Calculated properties

Q: What does r2SCAN ΔSCF on r2SCAN+rVV10 geometries give for a C atom (in C8H10O2Ru; bonded to 3 H and C; 5.6 Å above the adsorbate-free surface's top heavy atom) of the adsorbed product of the step Ru(dmbd)(CO)3 → Ru(dmbd)(CO)2* + CO* (dmbd = 2,3-dimethylbutadiene) on bare, unpassivated (100) TiN (coverage 0.86 per nm²) (remark: not checked against measurements; the product may have lower forms)?
A: The initial-state part of the C 1s shift (relative to C bonded to 3 H and C in gaseous Ru(dmbd)(CO)3, after adding the adsorbate-free surface's work function) is -1.37 eV.

Q: What does scalar-relativistic MP2 give for the Al + Sn system (two neutral atoms in free space) (lowest electronic state found, classical scattering by the repulsive part of the potential, by centre-of-mass energy) (remark: not checked against measurements; the basis may hold a barely bound electron too tightly)?
A: The transport cross section at 3000 eV is 0.558 Å².